A pair made of an In substitutional and a Te substitutional in diamond cubic Si (Fd3̄m, no. 227) (in its lowest form at each charge) was studied in r2SCAN, where its lowest principal value of the elastic dipole (positive if it expands the crystal) (charge +1, Fermi level at the valence band top) equals 13.3 eV, its middle principal value of the elastic dipole (positive if it expands the crystal) (charge +1, Fermi level at the valence band top) equals 15.4 eV and its highest principal value of the elastic dipole (positive if it expands the crystal) (charge +1, Fermi level at the valence band top) equals 15.4 eV.
A pair made of Lu on the Hf site and a Li interstitial defect in baddeleyite-type HfO₂ (charge 0, atom: Lu with 7 O at 2.20 to 2.31 Å and 1 Li at 2.59 Å, part of the defect) was studied in r2SCAN ΔSCF (remark: such values missed their lab check, which had only other elements), where its core-level Lu 4d binding-energy shift (relative to Lu on Hf's site at charge -1) equals 0.32 eV, its initial-state part of the Lu 4d shift (relative to Lu on Hf's site at charge -1) equals 0.37 eV and its final-state (screening) part of the Lu 4d shift (relative to Lu on Hf's site at charge -1) equals -0.05 eV.
a single Fe adatom on bare tetragonal W2N(001), of the β-Mo2N type (including any reaction with the surface) was studied in PBEsol (remark: the same calculation in r2SCAN+rVV10 missed its lab check; it reacts with the surface, and a lower structure may well be missing; the surface is metastable, as it has a lower form), where its binding energy against the free atom (positive if bound) equals 5.70 eV.
Within r2SCAN, an In atom (bonded to 5 O; 3.49 Å from the defect) at an O vacancy with one H 3.5 Å away (charge -1; as H on metal; the missing O was bonded to 1 In and 3 Zn; the metals nearest to the vacant site are Zn at 1.5 Å, Zn at 2.0 Å, Zn at 2.1 Å, In at 2.1 Å and In at 3.5 Å) in amorphous InZnO_x (In/Zn = 1/3) (remark: such values missed their lab check, which had only other elements; a learned potential made the glass; it may ionize in a larger cell; metals trap two of the electrons, and in HSE06 such forms are almost never as stable as charge +1) is found to have a quadrupole coupling C_Q of ¹¹⁵In of -162 MHz and a field-gradient asymmetry η of 0.52.
Within RPBE on rescaled r2SCAN geometries, the bound C–vacancy pair, with the vacancy on the Si site, in VSi₂ (P6₂22, no. 180) (C next to 5 Si and 5 V) (remark: not checked against measurements) is found to have a binding energy of interstitial C to the vacancy (positive if they attract, without zero-point energy) of 1.70 eV and a binding energy of interstitial C to the vacancy (positive if they attract, with zero-point energy from r2SCAN) of 1.76 eV.
Within r2SCAN on HSE06 geometries, a pair made of Al on the Mg site and a H interstitial defect in MgO (Fm3̄m, no. 225) (charge +1, spin 1/2, about Cs symmetry, nucleus: O with 1 H at 1.91 Å and 6 Mg at 2.06 to 2.18 Å, 1.91 Å from the atom with the most spin, mean of 2 alike) (remark: this charge is never the stable one; in a test radical the isotropic part was over 25% off the all-electron value) is found to have an isotropic ¹⁷O hyperfine coupling a of -94.2 MHz and an axial ¹⁷O hyperfine coupling b (A∥ = a + 2b) of -21.8 MHz.
The band of the Si-O stretch of OH bonded to Si (mixed with the motion of the slab's own bonds; one mode per cell) at the reacting site after the step O-H* + (O)2Hf(C5H5)(NMe2)* → (O)3Hf(C5H5)* + HNMe2 (earlier: HfCp(NMe2)3 binds at O-H and loses NMe2 as HNMe2, then the grafted group loses NMe2 as HNMe2 to another O-H) on amorphous SiO₂ with a surface OH density of 4.1 nm⁻² (1.5 nm² cell) was studied in r2SCAN+rVV10 (remark: one small patch, and a learned potential made the glass; the product may have lower forms), where its mean length of the stretching bonds equals 1.615 Å, its Cartesian force constant between the bond's two atoms (along the bond) equals 28.7 eV/Å² and its share of the named motion in the band equals 71 %.
Within r2SCAN, Zr on Ru's site in amorphous Ru37Ta37N26 (mean over sites) (remark: not checked against measurements; a learned potential made the glass; only 2 sites gave a value) is found to have a substitution energy (against bulk Zr and bulk Ru) of -0.31 eV.
The recoil ejection of GaF from the surface of rearranged form of bare β-Ga2O3(010), then modified (O replaced by 2 F: 0.7 per nm²) (kick along the outward normal to the group GaF as a whole with ligands that it shared with its neighbours, which has 3 Ga-O and 1 F-Ga bonds to the surface and whose Ga lies 0.53 Å below the highest atom, 1.37 nm² cell at 0 K, one trajectory after a recoil of 16.23 eV) was studied in r2SCAN molecular dynamics, where its force pulling the GaF back (at 87.95 fs) equals 0.71 eV/Å, its force pulling the GaF back (at 106.66 fs) equals 0.37 eV/Å and its force pulling the GaF back (at 123.94 fs) equals 0.17 eV/Å.
C interstitial near the polar-face interfaces of SiO₂ on 4H-SiC, model 3 (5.0 Å into the amorphous SiO2 from interface 2, the C face, (000-1), of 4H-SiC against SiO2, bonded to 1 O + 1 Si at charge +2, bonded to 1 O + 2 Si at charge -2) was studied in HISS (remark: one site in one model; includes a wider rearrangement of the stack; the same calculation in HSE06 missed its lab check), where its effective correlation energy U (charge 0) equals 3.61 eV.
Within r2SCAN, O_i defect in amorphous In-Ga-Zn oxide, cation ratio In:Ga:Zn = 4:2:3 (charge 0, as a peroxide ion, with O bonded to In at 2.14 Å, In at 2.25 Å, In at 2.34 Å, and O bonded to In at 2.15 Å) (remark: a learned potential made the glass) is found to have a O-O bond length of 1.478 Å, a highest harmonic wavenumber of the defect's atoms, with the host held of 881 cm-1 and a mean Bader charge of that O of -0.71 e.
α-Ga2O3 (R-3c) with Zr on 1.56% of the Ga sites (6.5×10²⁰ cm⁻³) (periodic array of neutral dopants, at the undoped r2SCAN lattice, no spin-orbit coupling) was studied in r2SCAN (remark: not checked against measurements), where its band velocity relative to the undoped band's (corrected for the array's band folding, at the Fermi surface) equals 0.99, its spectral weight kept by the unfolded band (at the Fermi surface) equals 98 %, its share of the band on Zr (at the Fermi surface) equals 0.3 % and its share of the band on the replaced atom before doping (at the Fermi surface) equals 0.8 %.